Simulation summary

| Compound | Symmetry | Case | Method | Remark | Result |
|---|---|---|---|---|---|
| Ag7Pd2 | I4/mmm | - | PET-OMat-S (machine-learned potential) | without LO-TO splitting | highest phonon wavenumber at q = 0 (without LO–TO splitting) 177 cm⁻¹ |
| tetragonal Ta4Os | I4/m | - | PET-OMat-S (machine-learned potential) | - | V/N 17.3 Å³/atom |
| orthorhombic C6H9FO4 | P212121 | P = 2 GPa | PET-MAD-S 1.6+D3(BJ) (machine-learned potential) | without LO-TO splitting | highest phonon wavenumber at q = 0 (without LO–TO splitting) 3376 cm⁻¹ |
| rhombohedral BaSr2CaZr2Ti2O12 | R3m | - | r2SCAN meta-GGA | - | CBM effective mass 0.99 m0 |